First-principles data

GGA-PBEsol gives Sc₃RuLi₂ (space group P4/mmm) (remark: doubtful) a net magnetization of 0.02 μ_B/atom.
GGA-PBEsol predicts that CoMn (space group Pm-3m) has a net magnetization of 1.99 μ_B/atom.